Simulation summary

- A15 V3Au, +1.6% biaxial strain in the (110) plane, other dimensions held: PET-MAD-S 1.6 (machine-learned potential) (remark: without LO-TO splitting) highest zone-center phonon frequency 227 cm⁻¹
- Pb2AlNbO6 (P4/mmm, #123): MACE-MPA-0 (machine-learned potential) (remark: without LO-TO splitting) highest zone-center phonon frequency 655 cm⁻¹
- ordered Sn0.375Ge0.625 (Cm, #8), +2% biaxial strain in the (001) plane: PBEsol (remark: without LO-TO splitting) highest zone-center phonon frequency 247 cm⁻¹
- GdScO2 (R-3m, #166): PBEsol (remark: without LO-TO splitting) highest zone-center phonon frequency 617 cm⁻¹
- Mg3BN3 (P63/mmc), +1.5% biaxial strain in the (0001) plane, other dimensions held: r²SCAN (remark: without LO-TO splitting) highest zone-center phonon frequency 1830 cm⁻¹
- CdCN2 (R-3m, #166): HSE06 (remark: doubtful: differences from other cells or methods may come from unequal k-meshes, smearings or other settings; without LO-TO splitting) highest zone-center phonon frequency 2087 cm⁻¹
- Ag2HfWO6 (R-3): r²SCAN+D3(BJ) (remark: without LO-TO splitting) highest zone-center phonon frequency 915 cm⁻¹
- B2 NiMn, +1.5% uniaxial strain along [001]: MEAM (force field) (remark: without LO-TO splitting) highest zone-center phonon frequency 320 cm⁻¹
- ordered Ba0.5Ca0.5ZnIn (P-3m1, #164): HSE06 (remark: without LO-TO splitting) highest zone-center phonon frequency 187 cm⁻¹
- CrB (Cmcm, #63): LDA (remark: without LO-TO splitting) highest zone-center phonon frequency 850 cm⁻¹
- NbW3 (P4/mmm, #123): PET-OMAD-S (machine-learned potential) (remark: without LO-TO splitting) highest zone-center phonon frequency 251 cm⁻¹
- ordered Ba0.5Sr0.5Bi5 (C2/m, #12), +6.75% shear strain between [010] and [100]: r²SCAN (remark: doubtful: it relaxed to a cell whose proportions differ from the given one's by over 8%; without LO-TO splitting) highest zone-center phonon frequency 130 cm⁻¹
- BaTe (Pm-3m): r²SCAN (remark: without LO-TO splitting) highest zone-center phonon frequency 69 cm⁻¹
- LiHTe (P2_1/m, #11): PBEsol (remark: without LO-TO splitting) highest zone-center phonon frequency 1930 cm⁻¹
- Ba2Cu2STeSe (Cm, #8), -1% biaxial strain in the (001) plane: HSE06 (remark: without LO-TO splitting) highest zone-center phonon frequency 263 cm⁻¹
- Si5CGe4 (R3m, #160), -2% uniaxial strain along [0001]: r²SCAN (remark: without LO-TO splitting) highest zone-center phonon frequency 765 cm⁻¹